Calculated properties

We ran r2SCAN+rVV10 on a Zn<sub>Al</sub> center (site 6 of 6) in Al<sub>6</sub>Cu<sub>3</sub>Co [P3m1, #156] (sublattice concentration 1/18) and found that its density of states within about 0.4 eV of the Fermi energy is 0.194 states/eV per atom.
We ran r2SCAN on a Ge<sub>Al</sub> center in AlAuTa<sub>2</sub> [P4/mmm, #123] (sublattice concentration 1/8) and found that its lattice parameter along the a axis is 2.866 angstrom, its c lattice constant is 8.181 angstrom, its doped-site bond distance d<sub>avg</sub>, averaged over the 12 nearest neighbours is 2.836 angstrom and its relative change in mean atomic volume is -0.126 %.
We ran LDA on the (110) surface of TiIr8 [I4/mmm] (17.2 Å film) (remark: doubtful: it includes the strain energy of another functional's geometry) and found that its γ<sub>surf</sub> is 3.76 J/m2.
We ran HSEsol on the (100) surface of Al2BP2As [I-4m2] (9.1 Å film) (remark: doubtful: it includes the strain energy of another functional's geometry) and found that its γ<sub>surf</sub> is 0.91 J/m2.
When a neutral Vac<sub>Bi</sub> center in BiAu<sub>2</sub>Mg [P4/mmm, #123] (pure-element reservoirs, 32-atom supercell) is calculated with HSE06 (remark: doubtful: it includes the strain energy of another functional's geometry), the E<sub>f</sub> is 0.50 eV.
When a Ni<sub>Ru</sub> center in marcasite-type RuN<sub>2</sub> (sublattice concentration 1/8) is calculated with r2SCAN, the density of states within about 0.4 eV of the Fermi energy is 0.388 states/eV per atom.
When a neutral C vacancy in V2CGe [R3m] (28-atom cell, from the pure elements) is calculated with r2SCAN+rVV10 (remark: doubtful: it includes the strain energy of another functional's geometry), the E<sub>f</sub> is 2.01 eV.
When WVAsP [Pmn2<sub>1</sub>, #31] is calculated with HSE06 (remark: doubtful: it includes the strain energy of another functional's geometry), the ΔE<sub>f</sub> is -0.51 eV per atom.
We ran LDA on a Hf<sub>Zr</sub> center in TaZrC<sub>2</sub> [R-3m, #166] (sublattice concentration 1/8) (remark: doubtful: it includes the strain energy of another functional's geometry) and found that its energy of substitution is -0.22 eV.
We ran HSE12s on the (10-10) surface of Hf3Co2Au3 [P-62m] (18.0 Å film) (remark: doubtful: it includes the strain energy of another functional's geometry) and found that its γ<sub>surf</sub> is 2.49 J/m2.
When a nanosheet of Ga<sub>2</sub>Mn<sub>2</sub>Se<sub>5</sub> [P-3m1, #164] (1 monolayer) is calculated with r2SCAN+rVV10 (remark: not the ground state), the net spin moment is 1.11 μ_B/atom.
We ran r2SCAN+D3(BJ)-ATM on a neutral Vac<sub>Ga</sub> center (site 3 of 3) in AlGa<sub>2</sub>InAs<sub>4</sub> [Pmm2, #25] (pure-element reservoirs, 32-atom supercell) and found that its E<sub>f</sub> is 3.83 eV.